{"compound": "cobalt palladium arsenide (CoPdAs)", "space_group": "F-43m", "method": "PBEsol+DMFT", "maximum PM-phase persistent d-shell moment [Bohr magnetons]": 0.338, "largest equal-time local magnetic moment of any d shell [Bohr magnetons]": 1.483, "QP mass enhancement": 1.500}
{"compound": "Zr2CrWTa4C8", "space_group": "P-1", "system": "(001) in-plane biaxial strain of -3%", "method": "PBEsol+DMFT", "maximum PM-phase persistent d-shell moment [Bohr magnetons]": 1.205, "largest equal-time local magnetic moment of any d shell [Bohr magnetons]": 2.223, "QP mass enhancement": 1.752}
{"compound": "C10H10Br2N2Pd", "space_group": "C2/m", "system": "(100) in-plane biaxial strain of -1%", "method": "PBEsol+DMFT", "maximum PM-phase persistent d-shell moment [Bohr magnetons]": 0.017, "largest equal-time local magnetic moment of any d shell [Bohr magnetons]": 0.819}
{"compound": "ordered CoGa0.2Al0.8", "space_group": "P4/mmm", "method": "PBEsol+DMFT", "maximum PM-phase persistent d-shell moment [Bohr magnetons]": 0.176, "largest equal-time local magnetic moment of any d shell [Bohr magnetons]": 1.342, "QP mass enhancement": 1.423}